Calculated properties

Cu5Au2Ag (Cmmm, #65) by vdW-DF-cx → D(E) averaged from about 0.4 eV below to about 0.4 eV above EF 0.278 states/eV per atom
Ti4S5Te3 (P3m1), +2.4% uniaxial strain along [11-20], other dimensions held by HSE06+D3(BJ) → D(E) averaged from about 0.4 eV below to about 0.4 eV above EF 0.315 states/eV per atom, elastic strain energy 3.865 meV/atom, uniaxial stress σ (positive in tension) 2.773 GPa
Ir (Cmcm) by HSEsol+SOC → D(E) averaged from about 0.4 eV below to about 0.4 eV above EF 0.916 states/eV per atom
TaVSn2 (Imm2) by GAM → D(E) averaged from about 0.4 eV below to about 0.4 eV above EF 0.718 states/eV per atom
Cd2ZnGe3As6 (C2, #5) by DFT-PBEsol → D(E) averaged from about 0.4 eV below to about 0.4 eV above EF 0.179 states/eV per atom, G_VRH 26.11 GPa, aggregate Young's modulus Y (VRH) 68.67 GPa, highest zone-center phonon frequency of the computed cell 266.5 cm⁻¹, ΔE_mix vs. P-4m2 ZnGeAs2 and P-4m2 CdGeAs2 5.902 meV/atom, Hill-averaged Poisson ratio 0.315
Sn2Mo2SSe7 (P3m1), on the lattice of Ti2Mo2SSe7 by DFT-HSE06 → D(E) averaged from about 0.4 eV below to about 0.4 eV above EF 0.247 states/eV per atom
Mo6As5P (P-62m, #189) by rev-vdW-DF2 → D(E) averaged from about 0.4 eV below to about 0.4 eV above EF 0.470 states/eV per atom, ΔE_mix vs. P-6m2 MoP and P-6m2 MoAs 6.290 meV/atom
PbTi10Si (C2/m, #12) by r2SCAN+SOC → D(E) averaged from about 0.4 eV below to about 0.4 eV above EF 1.129 states/eV per atom, ΔE_mix vs. Cmmm Ti5Si and Cmmm Ti5Pb 24.46 meV/atom